First-principles data

CdBe4Te5 in No. 119
functional: r2SCAN+rVV10
volume: 24.7 Å³/atom

ZnAl2Se4 in Fd-3m
functional: r2SCAN+rVV10
shear modulus: 39 GPa
Young's modulus: 101 GPa

Hf3Ru3SiP2 in P-62m
functional: r²SCAN
volume: 15.1 Å³/atom

Nb3Au in No. 223
functional: r2SCAN+rVV10
remark: the magnetic order is undecided
net moment: 0.15 μB/atom